Simulation summary

## Ir(111) on a WO3(−101) (monoclinic tungsten trioxide type) substrate
r²SCAN+rVV10 results
equilibrium interfacial distance d0: 2.00 angstrom

## Im-3m Li(110) on Pnma Ir3Si4(100)
r²SCAN+rVV10 results
W_sep: 2.59 J m⁻²
smallest cross-interface atomic separation: 2.37 angstrom
ΔΦ (film relative to the substrate): -1.25 eV

## tetragonal MnAl(001) on a cubic ZnAl2O4(110) substrate, coincidence cell 2
r²SCAN+rVV10 results
smallest cross-interface atomic separation: 2.04 angstrom
interface dipole: -0.608 eV

## cubic AlP(110)/cubic Y2O3(110) heterointerface
r²SCAN+rVV10 with HSE06 band edges results
valence-band edge of the film above that of the substrate: 3.08 eV
conduction-band edge of the film above that of the substrate: -0.334 eV

## GaSb/In0.9375Ga0.0625As0.6875Sb0.3125 heterostructure, coherently strained to (001)-oriented GaSb
HSE06 with spin–orbit coupling results
remark: a layer has next to no gap
conduction-band edge of the second layer above that of the first layer: -0.798 eV
valence-band edge of the first layer above that of the second layer: 0.234 eV
calculated energy gap of the first layer: 0.589 eV
calculated energy gap of the second layer: 0.0250 eV

## cubic Ni(111) on a hexagonal Tc(0001) substrate
r²SCAN+rVV10 results
W_sep: 4.55 J m⁻²
smallest cross-interface atomic separation: 2.42 angstrom
ΔΦ (film relative to the substrate): 0.390 eV

## AgMg(110) on a HfO2(001) (tetragonal zirconia structure) substrate
r²SCAN+rVV10 results
equilibrium interfacial distance d0: 1.99 angstrom

## cubic Ir(100)/cubic GaSb(100)
r²SCAN+rVV10 with HSE06 band edges results
remark: this method failed a lab check: a barrier's change between two metals on one substrate
n-type barrier height: 0.680 eV
p-type barrier height: -0.0652 eV